Calculated properties

Crystal	Theory	Remark	Formation energy (E_form) [eV]
threefold-coordinated F adjacent to Ti in polar HfO2 at Δμ(O) = −4 eV	VASP (HSE06 single points, Freysoldt)	Fermi level 2 eV below the conduction edge	-1.19
fourfold-coordinated F adjacent to Ge and Sr in ZrO2 at Δμ(O) = −1.7 eV	HSE06	Fermi level 2 eV below the conduction edge	1.21
monovacancy in Y2O3 (CN = 4 site, Δμ(O) = −4 eV)	VASP (HSE06 single points, Freysoldt)	Fermi level 2 eV below the conduction edge	2.33